At the r²SCAN level, NaCl-type BaO shows a density of 5.97 g/cm³ and a cohesive energy of 5.19 eV/atom. As measured, it has a density of 5.992 g/cm³ (rock salt, 298 K, X-ray density) and a cohesive energy of 983 kJ/mol (298 K, standard enthalpy of atomisation).